Simulation summary

According to r2SCAN+rVV10, a Hf atom (in C13H17HfO; bonded to O and 10 C, and to O of the surface) of the adsorbed product of the step O-H* + Hf(MeCp)2Me(OMe) → O-Hf(MeCp)2(OMe)* + CH4 on α-cristobalite SiO2 (101) with silanol number αOH = 4.9 nm⁻² (single silanols) (coverage = 0.61/nm2) (remark: the product may have lower forms) has a bond length Hf-O of 2.04 Å, a shortest bond length Hf-C of 2.49 Å, a longest bond length Hf-C of 2.60 Å, a bond length Hf-O (to the surface) of 1.99 Å and a height above the adsorbate-free surface's top heavy atom of 2.0 Å.